DFT results

crystal & method & density [g/cm³] & energy above competing phases [meV/atom] & cohesive energy [eV/atom] \\
\hline
cubic perovskite strontium manganite & DFT-r2SCAN & 5.81 & 38 & 5.30 \\